Simulation summary

[DFT-PBEsol] Sn2Se5 (C2/m): effective mass of electrons = 0.14 m₀
[optB88-vdW] orthorhombic BaO3 (Aea2): effective mass of electrons = 1.41 m₀
[DFT-r2SCAN] monoclinic Cs5Rb3Te4 (Pm): effective mass of electrons = 0.29 m₀
[HLE17] monoclinic RbKCaPbO4 (P2/m): effective mass of electrons = 0.52 m₀
[DFT-PBEsol] tetragonal Rb2SBr4 (I4/mmm): effective mass of electrons = 0.64 m₀
[DFT-PBEsol] Ge5S2Se2Te (R3m): effective mass of electrons = 0.13 m₀
[vdW-DF2] monoclinic Lu4Te5S (Pm) (remark: doubtful): effective mass of electrons = 0.56 m₀
[DFT-r2SCAN] orthorhombic SnSi9 (Imm2) (remark: doubtful): effective mass of electrons = 0.27 m₀
[DFT-r2SCAN] monoclinic Cd3HgZnSTe4 (Cm): effective mass of electrons = 0.08 m₀
[DFT-PBEsol] KAgTiF6 (P312) (remark: doubtful): effective mass of electrons = 5.23 m₀
[DFT-PBEsol] Pb4SnSe2Te3 (R3m) (remark: doubtful: the gap is so narrow that the bands may be inverted): effective mass of electrons = 0.11 m₀
[DFT-HSE06] Ba4SnGe3O12 (P1): effective mass of electrons = 0.52 m₀
[HLE17] Cs2Na2STe (P4mm): effective mass of electrons = 0.33 m₀
[r2SCAN+D3(BJ)] monoclinic MgThIBr5 (Cm) (remark: doubtful): effective mass of electrons = 4.71 m₀
[DFT-HSE06] monoclinic Rb2AuAgSe2 (C2/m): effective mass of electrons = 0.35 m₀
[OFR2] monoclinic Al3GaTe2SeS (Cm): effective mass of electrons = 0.36 m₀
[DFT (LDA)] tetragonal Mg4CdS5 (I-4m2): effective mass of electrons = 0.22 m₀
[DFT-r2SCAN] orthorhombic SrZn2O3 (Immm): effective mass of electrons = 0.30 m₀
[mTASK] Cd2Zn2Se3Te (R3m): effective mass of electrons = 0.16 m₀
[DFT-r2SCAN] YInSi2O7 (C2): effective mass of electrons = 0.47 m₀
[GFN1-xTB (tight binding)] TiSi4C5 (Imm2) (remark: doubtful): effective mass of electrons = 4.40 m₀
[DFT (LDA)] tetragonal NaBiF4 (P4/mmm): effective mass of electrons = 0.47 m₀
[HLE17] cubic CaMgGe (F-43m): effective mass of electrons = 0.49 m₀
[SCAN] tetragonal Rb2AlH5 (P4/mmm): effective mass of electrons = 0.51 m₀